K2AgVS4 in I-42m, No. 121 by r2SCAN+rVV10 → net magnetization 0.00 μ_B/atom
beta-BeO by hybrid DFT (HSE06) → net magnetization 0.00 μ_B/atom
HfIr2Zn in Fm-3m, No. 225 by DFT (PBE) → net magnetization 0.00 μ_B/atom
Hf3Ni2Ru3B2 in P2/m, No. 10 by DFT (r2SCAN) → net magnetization 0.00 μ_B/atom
ordered Ba0.5Sr0.5O2 in P4/mmm, No. 123 by hybrid DFT (HSE06) → net magnetization 0.00 μ_B/atom
InP in P4_2/mnm, No. 136 by r2SCAN+rVV10 → net magnetization 0.00 μ_B/atom
ThPtGe in P6_3mc, No. 186 by DFT (r2SCAN) → net magnetization 0.00 μ_B/atom
SrIn2P2 in P6_3/mmc, No. 194 by HSEsol → net magnetization 0.00 μ_B/atom
Li7N2F in P63mc by DFT (r2SCAN) → net magnetization 0.00 μ_B/atom
Ba2NiRuO6 in Fm-3m, No. 225 by r2SCAN+U → net magnetization 0.40 μ_B/atom
Cs2MoTcCl9 in R3m, No. 160 by r2SCAN+U → net magnetization 0.00 μ_B/atom
U3ON2S3 in Pmmn, No. 59 by r2SCAN+rVV10 (remark: the magnetic order is undecided) → net magnetization 0.44 μ_B/atom